Simulation summary

| crystal | system | functional | remark | transition-state energy (relative to the separated reactants) [eV] |
|---|---|---|---|---|
| OH-terminated SiO₂(101) (α-cristobalite, single silanols, 4.9 OH nm⁻²) | etch step (*O)SnF3 + HF(g) + H2O(g) → *OH + H2O(g) + SnF4(g) (HF breaking the last Sn-O back bond, with H2O as the proton's relay; once the site has reacted with 2 HF; Sn in place of the reacting Si atom; the site also has a dative bond to *OH), in-plane cell area of 1.63 nm² | HSE06-D3(BJ)//r2SCAN+rVV10 with a ωB97M-V cluster correction | r2SCAN+rVV10 missed its lab check on barriers; a barrierless path may exist; a higher saddle may lie on the way; the saddle covers only a later part of the step | -0.37 |